Computed values

GaRu₃Ta₂ in #65 by r²SCAN -> Ga 4p PDOS per atom integrated over occupied states 2.3, normalized first moment of the occupied Ga 4p projected density of states about E_F -4.47 eV
C₂Ce₂Cl in #15 by r²SCAN -> largest local spin moment inside an integration sphere 0.79 μ_B
Cl₂ORu in #71 by r2SCAN+rVV10 -> largest local spin moment inside an integration sphere 0.56 μ_B
Ga₃In₂Zn₂ in #12 by r²SCAN -> modulus of rigidity 10.6 GPa, Young's modulus E 29.8 GPa, Poisson's ratio σ 0.41, mass density 6.94 g cm⁻³, bulk modulus B 53.6 GPa, elastic anisotropy index Aᵁ 2.3
BaEuF₅ in #15 by r²SCAN -> largest local spin moment inside an integration sphere 5.90 μ_B
CoFe₂ in #65 by r²SCAN -> stiffness coefficient c44 138 GPa, stiffness coefficient c55 148 GPa, stiffness coefficient c66 78.1 GPa
Ag₅Ba₂S₆Tm in #12 by r²SCAN -> heat of formation -1.24 eV atom⁻¹
Ni2Cu5Ga in Pbam by r²SCAN -> V_zz(Ni) -2.22 ×10²¹ V/m², η of the EFG at Ni 0.23, unsigned quadrupole coupling constant (QCC) of Ni 8.71 MHz, highest nuclear quadrupole resonance frequency of nickel 4.39 MHz, V_zz(Ga) 4.34 ×10²¹ V/m², η of the EFG at Ga 0.03
Ga₄NiYb in #63 by r²SCAN -> spectral width of the hyperbolic regime 0.00 eV, avg. Im ε_inter for λ from 800 to 2500 nm 56
Zr2NbRu3 in Cmmm by r²SCAN -> avg. Im ε_inter for λ from 800 to 2500 nm 35
TiTaCo2 in P4/mmm by r²SCAN -> size of the spin moment per titanium atom with spin-orbit interaction included 0.16 μ_B, size of the spin moment per tantalum atom with spin-orbit interaction included 0.16 μ_B, size of the spin moment per cobalt atom with spin-orbit interaction included 1.54 μ_B, net spin magnetic moment including spin–orbit interaction 2.83 μB per formula unit
AgPdBr3 in P-1 by r2SCAN+rVV10 shifted to the HSE06 gap -> zero-frequency electronic refractive index 2.32, electronic dielectric constant 5.38, index of refraction at 589 nm 2.58, optical anisotropy Δn in the long-wavelength limit 0.519, birefringence Δn at 589 nm 0.764, absorption threshold for vertical transitions at α = 1 μm⁻¹ 2.37 eV
BF₅Na₂ in #141 by r2SCAN shifted to the HSE06 gap -> refractive index at 589 nm (E ⊥ c) 1.30, c-axis refractive index at 589 nm 1.29
NiTh6Cl15 in Im-3m by r2SCAN+rVV10 -> heat of formation -2.20 eV atom⁻¹
AgMnOS in P4/nmm by r²SCAN -> Ag 4d PDOS per atom integrated over occupied states 9.8, normalized first moment of the occupied Ag 4d projected density of states about E_F -3.67 eV, Mn 3d PDOS per atom integrated over occupied states 5.1, normalized first moment of the occupied Mn 3d projected density of states about E_F -3.33 eV, O 2p PDOS per atom integrated over occupied states 5.1, normalized first moment of the occupied O 2p projected density of states about E_F -5.35 eV
τ-B₆Co₂₁Ti₂ by r²SCAN -> d ln M/d ln V 1.95, bulk modulus B 224 GPa
AgFeGa₂Rh₄ in #123 by r²SCAN -> Fe 3d PDOS per atom integrated over occupied states 6.3, normalized first moment of the occupied Fe 3d projected density of states about E_F -3.85 eV, Rh 4d PDOS per atom integrated over occupied states 8.4, normalized first moment of the occupied Rh 4d projected density of states about E_F -2.39 eV, Ag 4d PDOS per atom integrated over occupied states 9.7, normalized first moment of the occupied Ag 4d projected density of states about E_F -4.71 eV
AgAl₂Ga₉ in #12 by r²SCAN -> reflectivity at 450 nm 84 %, reflectivity at 550 nm 83 %, reflectivity at 633 nm 81 %, reflectivity at 650 nm 81 %
Al₂As₂CsO₇Rb in #44 by HSE06 -> computed bandgap 4.92 eV
SrNb2O6 in P63/mcm by r²SCAN -> mass density 4.71 g cm⁻³; vs observed: SrNb2O6 (monoclinic, P21/c): density 5.11 g/cm³ (298 K)
silicon(IV) oxide in #21 by r²SCAN -> bulk modulus B 18.8 GPa; vs observed: SiO2 (amorphous, fused quartz): bulk modulus 36.5 GPa
Ge₂IrMnY in #119 by r²SCAN -> size of the spin moment per manganese atom with spin-orbit interaction included 3.50 μ_B
HKSn in #11 by r2SCAN+rVV10 -> heat of formation -0.28 eV atom⁻¹
dizirconium trioxide in #62 by r²SCAN -> average Bader volume of Zr 11.5 Å^3, average Bader volume of O 10.9 Å^3